Calculated properties

Calculations on a surface Si atom (bonded to H and 2 Si, and to C of the adsorbate; 1.4 Å below the adsorbate-free surface's top heavy atom) beside reacted acetic acid (inserted into a surface Si-Si bond) on (OH + H)/Si(100)-(2×1) (one pair per dimer, all OH on one side of the row) (coverage 0.85 per nm²) with r2SCAN+rVV10 (remark: other products may be lower) yield a bond length Si-H of 1.49 Å, a shortest bond length Si-Si of 2.34 Å, a longest bond length Si-Si of 2.36 Å and a bond length Si-C (to the adsorbate) of 1.95 Å.